Computed values

| Crystal | Space group | System | Method | Hole eff. mass (directional harmonic avg.) [m0] | Largest local magnetic moment (spin contribution) [μB] | Average in-plane normal stress (+ tensile, − compressive) [GPa] |
|---|---|---|---|---|---|---|
| RbKMnF4 | I4mm | +3% biaxial strain in the (100) plane, other dimensions held | PBE | 1.321 | 4.466 | 2.188 |